Computed values

monoclinic hafnium oxide in P21/c, monoclinic, Hf interstitial, M_tot = 0 μ_B at q = 0, M_tot = 1 μ_B at q = -1 by HISS -> configuration-coordinate difference ΔQ between the q = 0 and q = -1 equilibrium geometries 5.68 amu^½ Å, peak atomic displacement for the 0/-1 charge-state pair 0.35 angstrom
diamond cubic Si in Fd-3m, Au on Si's site next to Te on Si's site, net spin 2 μB at charge +1 and 1 μB at charge 0 by HISS (remark: the spin is unsure) -> configuration-coordinate difference ΔQ between the q = +1 and q = 0 equilibrium geometries 2.53 amu^½ Å, peak atomic displacement for the +1/0 charge-state pair 0.13 angstrom
β-silicon nitride in P63/m, hexagonal, vacancy on the N sublattice, N site type: 3 × Si at mean 1.74 Å, spin polarization 1 μB at q = -2 and 0 μB at q = -3 by r2SCAN -> configuration-coordinate difference ΔQ between the q = -2 and q = -3 equilibrium geometries 1.62 amu^½ Å, peak atomic displacement for the -2/-3 charge-state pair 0.14 angstrom